First-principles data

reaction Ru(cymene)(chd)* → Ru(cyclo[C(C(CH3)2)CHCHC(CH3)CHCH])(chd)* + H* on Ru(0001) precovered with 5.0 O per nm², 1.59 nm² cell, chd: 1,3-cyclohexadiene, cymene: p-cymene
functional: harmonic transition-state theory on rev-vdW-DF2
remark: this method missed its lab check on clean surfaces' barriers; may be too fast, as any rise to the separated fragments isn't counted
log10 k_fwd (s⁻¹) at 200 °C: 8.8
log10 k_fwd (s⁻¹) at 300 °C: 9.5
log10 k_fwd (s⁻¹) at 400 °C: 9.9